Calculated properties

Task: estimate the DFT (PBEsol) result for Zr2Ni3Si4 (Cmce, orthorhombic) (r2SCAN structure, axes a < c < b).
Answer: mean Fermi velocity 3.70 ×10⁵ m/s

Task: estimate the HSE06 hybrid DFT result for Ir5Sn7 (I4mm, tetragonal) (r2SCAN structure).
Answer: mean Fermi velocity 5.55 ×10⁵ m/s

Task: estimate the r²SCAN + spin-orbit coupling result for Hf2Ag (I4/mmm, tetragonal) (r2SCAN structure).
Answer: mean Fermi velocity 5.46 ×10⁵ m/s

Q: What does DFT (PBEsol) give for YNi3Ga2 (P6/mmm, hexagonal) (r2SCAN structure)?
A: The mean Fermi velocity is 4.58 ×10⁵ m/s.